With r2SCAN+rVV10, we obtain for CaLa2SnO6 (P21/c) a formation energy per atom of -3.19 eV per atom. With r2SCAN, we obtain for KInZr2Te4 (R-3m, rhombohedral) a formation energy per atom of -0.93 eV per atom. With r2SCAN, we obtain for Li3SrAlO4 (P-1) a formation energy per atom of -2.66 eV per atom. With r2SCAN, we obtain for (SF6)(F2) (C2/c) a formation energy per atom of -1.50 eV per atom. Calculations on MgHf4Nb6Pb4C8 (P2/m, monoclinic) with r2SCAN yield a formation energy per atom of -0.62 eV per atom. With HSE06, we obtain for Cu2Ta4O11 (C2/c, monoclinic) a formation energy per atom of -2.49 eV per atom. With r2SCAN, we obtain for CaPb2MgO6 (R3, rhombohedral) a formation energy per atom of -1.85 eV per atom. With r2SCAN, we obtain for Hf3GaC2 (R-3m) a formation energy per atom of -0.94 eV per atom.